According to DFT (r2SCAN), the (110) face of TaRuFeAl intermetallic (space group F-43m) (thickness t = 4.2 Å) has a maximum atom-resolved spin moment of 2.423 Bohr magnetons. At the DFT-LDA level, O on the F site (OF) (site 2 of 6) in a sheet of ZnBi2F12 (zinc bismuth fluoride) (2.78% O-doped) (remark: doubtful: differences from other cells or methods may come from unequal k-meshes, smearings or other settings) shows a maximum atom-resolved spin moment of 0.536 Bohr magnetons. According to rev-vdW-DF2+U, a sheet of MnPt2Se6 (space group C2/m) (2 layers) has a maximum atom-resolved spin moment of 3.754 Bohr magnetons. According to DFT (r2SCAN), the (110) face of Cs2NaTiBr6 (cesium sodium titanium bromide) (space group Fm-3m) (thickness t = 15.4 Å) has a maximum atom-resolved spin moment of 0.921 Bohr magnetons. At the r2SCAN+D3(BJ)-ATM level, Te substituting for Cl in KO2Cl (space group Cmcm) (1 in 8) (remark: doubtful: the result may have an error that comes from the set-up or the analysis) shows a maximum atom-resolved spin moment of 0.159 Bohr magnetons. According to hybrid DFT (HSE06), Na on the Mg site (NaMg) in chalcopyrite MgSiP2 (1 out of 16) has a maximum atom-resolved spin moment of 0.077 Bohr magnetons. According to DFT (PBEsol), U3Pd3Sb4 (uranium palladium antimonide) (space group I-43d) has a maximum atom-resolved spin moment of 1.919 Bohr magnetons. At the N12 level, Mg on the La site (MgLa) in Ba2LaRuO6 (barium lanthanum ruthenium oxide) (space group P-1) (1 out of 4) (remark: not the ground state; doubtful: differences from other cells or methods may come from unequal k-meshes, smearings or other settings) shows a maximum atom-resolved spin moment of 1.775 Bohr magnetons. According to GAM, the (010) face of VTaO4 (vanadium tantalum oxide) (space group P21/c) (thickness t = 7.0 Å) has a maximum atom-resolved spin moment of 1.993 Bohr magnetons. At the DFT (r2SCAN) level, a (0001) film of Co2Se3 (cobalt selenide) (around 10 angstroms thick, outermost cobalt swapped out for chromium) (remark: doubtful: a label or description may not fit the structure that was computed) shows a maximum atom-resolved spin moment of 2.947 Bohr magnetons. At the LAK level, LiGaMn2O6 (space group R3) shows a maximum atom-resolved spin moment of 2.896 Bohr magnetons. At the r2SCAN+rVV10 level, BaMnP2O7 (space group P-1) shows a maximum atom-resolved spin moment of 4.337 Bohr magnetons. According to PBEsol+U, CmCl3(0001) surface (space group P63/m) (thickness t = 6.2 Å) has a maximum atom-resolved spin moment of 6.814 Bohr magnetons. According to PBEsol+SOC, InFeB2O6 (space group R-3) (remark: not the ground state) has a maximum atom-resolved spin moment of 4.045 Bohr magnetons and a largest magnitude of the atomic orbital moment μ_L of 0.019 Bohr magnetons. According to hybrid DFT (HSE06), V4SiSe8 (space group F-43m) has a maximum atom-resolved spin moment of 1.327 Bohr magnetons. At the DFT (r2SCAN) level, the (100) face of GdTiO3 (gadolinium titanium oxide) (space group Pnma) (thickness t = 8.4 Å) shows a maximum atom-resolved spin moment of 6.834 Bohr magnetons.